Calculated properties

PtZr<sub>2</sub>Si<sub>2</sub> (Immm) by DFT-PBEsol => atomic volume 16.6 Å^3/atom
Ti4SnS10 (C2/m), +3.6% biaxial strain in the (001) plane by HSE06+D3 => computed min. direct gap 1.123 eV, ΔE vs. the undeformed cell 11.97 meV/atom, mean in-plane stress (negative in compression) 2.647 GPa
monoclinic trinickel tetraselenide by DFT (LDA) => D(E) averaged from about 0.2 eV below to about 0.2 eV above E<sub>F</sub> 0.531 states/eV per atom
TiBaP<sub>2</sub> (Cmcm) by PET-OMAD-S (machine-learned potential) => formation energy per atom -1.02 eV/atom
Sn<sub>2</sub>WS<sub>3</sub>Te<sub>2</sub>Se (Cm) by r2SCAN+rVV10 (remark: doubtful: it includes the strain energy of another functional's geometry) => formation energy per atom -0.30 eV/atom
As2S2Se (Pnnm) by DFT-PBEsol => Voigt–Reuss–Hill shear modulus 32.17 GPa, E<sub>Hill</sub> 71.01 GPa, highest Γ-point phonon frequency of the simulation cell 275.5 cm-1, ν<sub>H</sub> 0.104, longitudinal wave velocity of the polycrystalline aggregate 4.044 km s⁻¹, transverse wave speed c<sub>T</sub> in a polycrystalline solid 2.689 km s⁻¹
Mo4WAl (C2/m), -2% biaxial strain in the (001) plane by DFT-HSE06 => D(E) averaged from about 0.2 eV below to about 0.2 eV above E<sub>F</sub> 0.384 states/eV per atom, ΔE vs. the undeformed cell 19.38 meV/atom, mean in-plane stress (negative in compression) -10.39 GPa
SOI<sub>2</sub> (P2<sub>1</sub>/m) by rev-vdW-DF2 => computed min. direct gap 1.051 eV